Calculated properties

1. CoFe(010) surface (Cmme, No. 67), 4.0 Å film: DFT-PBE mean nearest-neighbor separation 2.386 Å, separation of the film's two opposite outermost atomic planes 1.988 Å, shortest interatomic distance d_min 2.340 Å